Calculated properties

Within DFT (r2SCAN), Ti2Cr2CN3 (R-3m) is found to have a net moment of 0.56 μB per atom.
Within MACE-MPA-0 (machine-learned potential), BiTa<sub>3</sub>KCs<sub>3</sub>O<sub>12</sub> (R-3m) is found to have a bulk modulus of 99 GPa.
The neutral point defect Va<sub>Ta</sub> (8-fold site) in Ta<sub>2</sub>TiMgO<sub>8</sub> (C2) (48-site supercell, all Δμ = 0 relative to the elemental phases) was studied in hybrid DFT (HSE06) (remark: doubtful: two programs disagree under PBEsol), where its defect formation energy equals 18.00 eV.
ordered AgCl<sub>0.5</sub>I<sub>0.25</sub>Br<sub>0.25</sub> (I-4) was studied in optPBE-vdW, where its volume equals 30.8 Å³ per atom.